Calculated properties

WC predicts that a neutral vacancy on the Sr sublattice in tetragonal SrCa2YPt [P4/mmm] (30 atoms per supercell) has a density of states N(E) averaged over approximately E_F ± 0.4 eV of 0.732 states/eV per atom.

DFT (PBEsol) gives the (11-20) surface of Ba6Pd2Zn [P-31m] (7.9 Å film) a work function of 2.25 eV.

DFT (PBEsol) gives a neutral Sc-on-Au antisite defect (next to 3 Au, 12 Ni and 1 Sc) in rhombohedral ScNi8Au3 [R3m] (36-atom cell, μ_i = μ_i(pure element)) a formation energy E_f of -2.43 eV.

OFR2 predicts that trigonal Sc2Ir3Ga [P-3m1] has a density of states N(E) averaged over approximately E_F ± 0.4 eV of 0.190 states/eV per atom.

LAK gives a neutral vacancy on the Al sublattice (next to 10 Al) in triclinic LaRhAl11 [P-1] (26-atom cell, μ_i = μ_i(pure element)) (remark: doubtful: it includes the strain energy of another functional's geometry) a formation energy E_f of 0.24 eV.

SevenNet-0 (machine-learned potential) predicts that monoclinic YMn3Al2Ga2O12 [C2/m] (remark: not the ground state) has a K_0 of 181 GPa.

r²SCAN+SOC gives a neutral Ti-on-Zn antisite defect in tetragonal TiRh5Zn2 [I4/mmm] (32 atoms per supercell) a density of states N(E) averaged over approximately E_F ± 0.4 eV of 0.605 states/eV per atom.

DFT-LDA gives ZrPdSb [Pnma] (remark: doubtful: it includes the strain energy of another functional's geometry) a heat of formation of -0.80 eV/atom.